DFT results

With r2SCAN meta-GGA, we obtain for a (110)-oriented theta-copper dialuminide surface (I4/mcm, No. 140) an E$_{surf}$ of 1.2 J m-2.
Calculations on a (111)-oriented KLiTlGaF$_{6}$ surface (F$\bar{4}$3m, No. 216) with r2SCAN meta-GGA yield an E$_{surf}$ of 0.3 J m-2.
Calculations on the (101) surface of La2MnTaO6 (P21/c) with r2SCAN meta-GGA yield an E$_{surf}$ of 0.8 J m-2.
Calculations on a (100)-oriented MgRhSb surface (Pnma, No. 62) with r2SCAN+rVV10 yield an E$_{surf}$ of 1.0 J m-2.
With r2SCAN meta-GGA, we obtain for a (130)-oriented CuGa$_{15}$As$_{15}$I surface (Cm, No. 8) an E$_{surf}$ of 0.5 J m-2.
Calculations on the (201) surface of Ga2BAs3 (P42/mnm) with r2SCAN meta-GGA yield an E$_{surf}$ of 0.6 J m-2.
With r2SCAN meta-GGA, we obtain for a (010)-oriented Cu$_{3}$HfTa$_{3}$O$_{12}$ surface (P2/c, No. 13) an E$_{surf}$ of 1.1 J m-2.
Calculations on a (013)-oriented Cs$_{8}$W$_{3}$TeO$_{16}$ surface (Pm, No. 6) with r2SCAN meta-GGA yield an E$_{surf}$ of 0.2 J m-2.
With r2SCAN meta-GGA, we obtain for a (111)-oriented Pt$_{2}$GaO$_{6}$ surface (P4$_{2}$/mnm, No. 136) an E$_{surf}$ of 1.8 J m-2.
Calculations on a (01$\bar{1}$8)-oriented MnNi$_{3}$Al$_{4}$ surface (R$\bar{3}$m, No. 166) with r2SCAN meta-GGA yield an E$_{surf}$ of 1.6 J m-2.
Calculations on the (011) surface of K2(SH)(SeH) (Pm) with r2SCAN+rVV10 yield an E$_{surf}$ of 0.2 J m-2.
Calculations on the (0001) surface of Ta4Fe2Al (P6/mmm) with r2SCAN meta-GGA yield an E$_{surf}$ of 2.7 J m-2.
With r2SCAN+rVV10, we obtain for a (20$\bar{1}$)-oriented Sb$_{8}$Te surface (C2/m, No. 12) an E$_{surf}$ of 0.3 J m-2.
Calculations on the (110) surface of CaLu2O4 (P4122) with r2SCAN meta-GGA yield an E$_{surf}$ of 1.0 J m-2.
With r2SCAN+U+rVV10, we obtain for a (001)-oriented LiCuO$_{2}$ surface (P$\bar{4}$m2, No. 115) an E$_{surf}$ of 0.3 J m-2.
Calculations on a (100)-oriented HfSnO$_{4}$ surface (Pmmm, No. 47) with r2SCAN meta-GGA yield an E$_{surf}$ of 1.4 J m-2.
With DFT (PBEsol), we obtain for a (100)-oriented LuZrCo$_{2}$Si$_{2}$ surface (P2$_{1}$/m, No. 11) (non-spin-polarized) an E$_{surf}$ of 2.0 J m-2.
With r2SCAN meta-GGA, we obtain for the (010) surface of Fe6Ga5 (C2/m) an E$_{surf}$ of 1.7 J m-2.
Calculations on the (112) surface of CoSn$_{2}$ (cobalt distannide) (I4/mcm, No. 140) with r2SCAN meta-GGA yield an E$_{surf}$ of 0.7 J m-2.
With r2SCAN meta-GGA, we obtain for a (0001)-oriented CsLuAu$_{2}$Sb$_{2}$ surface (P6$_{3}$/mmc, No. 194) (different surface termination) an E$_{surf}$ of 0.5 J m-2.
Calculations on a (11$\bar{2}$3)-oriented Zr$_{3}$WRe$_{5}$ surface (R$\bar{3}$, No. 148) with r2SCAN meta-GGA yield an E$_{surf}$ of 3.0 J m-2.
With r2SCAN meta-GGA, we obtain for a (01$\bar{1}$8)-oriented NaHf$_{2}$TaN$_{4}$ surface (R$\bar{3}$m, No. 166) an E$_{surf}$ of 1.2 J m-2.
With r2SCAN meta-GGA, we obtain for a (11$\bar{1}$)-oriented Cs$_{8}$(NO$_{2}$)(N$_{3}$)$_{7}$ surface (Pc, No. 7) an E$_{surf}$ of 0.1 J m-2.
Calculations on a (11$\bar{1}$)-oriented W$_{24}$N$_{47}$Cl surface (P1, No. 1) with r2SCAN meta-GGA (remark: perhaps lowered by a distortion) yield an E$_{surf}$ of 1.2 J m-2.